- beta-Si3N4, Sb_N, charge -1, spin 1/2, on the N site with 3 Si at a mean 1.74 Å, about Cs symmetry, nucleus: N with 3 Si at 1.68 to 1.83 Å, 1.83 Å from the atom with the most spin, mean of 2 alike: r2SCAN on HSE06 geometries (remark: this charge is never the stable one) ¹⁴N nuclear quadrupole coupling constant -1.85 MHz, Voronoi spin population of the atom 0.098 electrons